Computed values

vacuum-separated HfO<sub>2</sub> (001) slab containing 6 cation planes and constructed from the tetragonal structure (space group P42/nmc), indexed on a 3.6 × 3.6 × 5.2 Å cell, in-plane lattice relaxed, with areas as cut, bare by r2SCAN+rVV10 (remark: this method missed its lab check; the film left that phase as it relaxed, and what it became depends on the search) -> (d_1,2 − d<sub>bulk</sub>)/d<sub>bulk</sub> for cation planes numbered from the surface (mean over both sides of the slab) -5.5 %, (d_2,3 − d<sub>bulk</sub>)/d<sub>bulk</sub> for cation planes numbered from the surface (mean over both sides of the slab) 5.7 %, (d_3,4 − d<sub>bulk</sub>)/d<sub>bulk</sub> for cation planes numbered from the surface (mean over both sides of the slab) -5.9 %
a free-standing (101) film of 5 cation layers cut from tetragonal (P42/nmc) Hf0.5Zr0.5O2, indexed on a 3.6 × 3.6 × 5.2 Å cell, Hf and Zr in alternate planes, with 2 × (O replaced by NH) on each face per 45 Å² cell by r2SCAN+rVV10 (remark: not checked against measurements; sensitive to the arrangement of H) -> interlayer relaxation between cation layers 1 and 2 relative to the bulk (numbered from the surface with the higher vacuum level) -1.4 %, interlayer relaxation between cation layers 2 and 3 relative to the bulk (numbered from the surface with the higher vacuum level) -0.3 %, interlayer relaxation between cation layers 3 and 4 relative to the bulk (numbered from the surface with the higher vacuum level) -0.3 %, interlayer relaxation between cation layers 4 and 5 relative to the bulk (numbered from the surface with the higher vacuum level) -1.4 %
vacuum-separated ZrO<sub>2</sub> (112) slab containing 12 cation planes and constructed from the tetragonal structure (space group P42/nmc), indexed on a 3.6 × 3.6 × 5.2 Å cell, bare by r2SCAN+rVV10 (remark: this method missed its lab check) -> (d_1,2 − d<sub>bulk</sub>)/d<sub>bulk</sub> for cation planes numbered from the surface (mean over both sides of the slab) -16.2 %, (d_2,3 − d<sub>bulk</sub>)/d<sub>bulk</sub> for cation planes numbered from the surface (mean over both sides of the slab) 9.7 %, (d_3,4 − d<sub>bulk</sub>)/d<sub>bulk</sub> for cation planes numbered from the surface (mean over both sides of the slab) -1.6 %, (d_4,5 − d<sub>bulk</sub>)/d<sub>bulk</sub> for cation planes numbered from the surface (mean over both sides of the slab) 0.3 %, (d_5,6 − d<sub>bulk</sub>)/d<sub>bulk</sub> for cation planes numbered from the surface (mean over both sides of the slab) 0.1 %, (d_6,7 − d<sub>bulk</sub>)/d<sub>bulk</sub> for cation planes numbered from the surface (mean over both sides of the slab) -0.2 %